Calculated properties

CoPS [Pmn21], +1% uniaxial strain along [100] by PET-OMat-S (machine-learned potential) -> volume 13.7 Å³/atom
rhombohedral YLaGeSe [R3m] by PET-MAD-S 1.6 (machine-learned potential) -> lowest optical phonon at the zone centre (negative if imaginary) 100.6 cm⁻¹
rhombohedral InMg2SbO6 [R3] by PET-OMat-S (machine-learned potential) -> bulk modulus 146 GPa
Zr4CoCu [Cmmm] by r2SCAN+rVV10 -> energy of formation -0.11 eV/atom